Calculated properties

Task: estimate the r2SCAN result for GdCo2Ge2 (space group I4/mmm).
Answer: largest atomic moment 7.13 μB, magnetisation 0.00 T, size of the spin polarisation at Fermi level 0.00 % and lead of parallel spins over the best other order -26 meV per magnetic atom

Task: estimate the PBEsol result for nickel (Ni) (space group Fm-3m).
Answer: largest atomic moment 0.67 μB, magnetisation 0.71 T, size of the spin polarisation at Fermi level 80 % and lead of parallel spins over the best other order 55 meV per magnetic atom
Measurements on it find an ordered moment of 0.6 μB (fcc, for Ni, 0 K, neutron diffraction) and a saturation magnetisation of 0.641 T (fcc, 0 K, bulk).

Task: estimate the r2SCAN result for manganese cobalt gallium silicide (Mn4Co8Ga3Si) (space group Pm-3m).
Answer: largest atomic moment 3.24 μB, magnetisation 1.14 T, size of the spin polarisation at Fermi level 51 % and lead of parallel spins over the best other order 61 meV per magnetic atom

Task: estimate the r2SCAN+U result for K2Ni2TeO6 (space group C2/m).
Answer: largest atomic moment 1.70 μB, magnetisation 0.00 T and lead of parallel spins over the best other order -4 meV per magnetic atom

Task: estimate the r2SCAN result for scandium magnesium antimonide (Sc32MgSb31) (space group Im-3m).
Answer: largest atomic moment 0.29 μB, magnetisation 0.08 T, size of the spin polarisation at Fermi level 48 % and lead of parallel spins over the best other order 9 meV per magnetic atom

Task: estimate the r2SCAN+rVV10 result for calcium lanthanum gallium silicide (Ca3La3GaSi2) (space group P-62m).
Answer: largest atomic moment 0.16 μB, magnetisation 0.09 T and size of the spin polarisation at Fermi level 90 %

Task: estimate the r2SCAN result for cobalt zirconium oxide (CoZr7O16) (space group P1).
Answer: largest atomic moment 3.03 μB, magnetisation 0.00 T and lead of parallel spins over the best other order -3 meV per magnetic atom

Task: estimate the r2SCAN+U result for silver vanadium oxide (Ag3V4O12) (space group P2/c) (remark: the magnetic order is undecided).
Answer: largest atomic moment 0.45 μB, magnetisation 0.04 T and lead of parallel spins over the best other order -1 meV per magnetic atom

Q: What does r2SCAN+U give for Fe7Si4O16 (space group P1)?
A: The largest atomic moment is 4.01 μB, the magnetisation is 0.08 T and the lead of parallel spins over the best other order is -40 meV per magnetic atom.

Q: What does r2SCAN+U give for FeGa2O4 (space group Imma)?
A: The largest atomic moment is 3.44 μB, the magnetisation is 0.00 T and the lead of parallel spins over the best other order is -22 meV per magnetic atom.

Q: What does HSE06 give for lanthanum nickel cobalt oxide (La2NiCoO6) (space group R-3)?
A: The largest atomic moment is 1.63 μB, the magnetisation is 0.31 T and the lead of parallel spins over the best other order is 14 meV per magnetic atom.

Task: estimate the r2SCAN+U result for manganese tin oxide (Mn2Sn3O8) (space group C2/m).
Answer: largest atomic moment 4.14 μB, magnetisation 0.00 T and lead of parallel spins over the best other order -1 meV per magnetic atom

Q: What does r2SCANh give for sodium chromium fluoride (Na2CrF4) (space group P21/c) (remark: the magnetic order is undecided)?
A: The largest atomic moment is 3.09 μB, the magnetisation is 0.53 T and the lead of parallel spins over the best other order is 0.0 meV per magnetic atom.

Task: estimate the r2SCAN result for Ti5CuSb2 (space group I4/mcm).
Answer: largest atomic moment 0.37 μB, magnetisation 0.00 T, size of the spin polarisation at Fermi level 0.00 % and lead of parallel spins over the best other order -4 meV per magnetic atom

Task: estimate the r2SCAN result for chromium iron silicide (CrFe11Si4) (space group P4mm) (remark: the magnetic order is undecided).
Answer: largest atomic moment 2.80 μB, magnetisation 0.00 T, size of the spin polarisation at Fermi level 0.00 % and lead of parallel spins over the best other order -10 meV per magnetic atom

Task: estimate the r2SCAN result for barium lanthanum iridium oxide (Ba3LaIr2O9) (space group P63/mmc) (remark: the magnetic order is undecided).
Answer: largest atomic moment 0.18 μB, magnetisation 0.05 T, size of the spin polarisation at Fermi level 70 % and lead of parallel spins over the best other order 3 meV per magnetic atom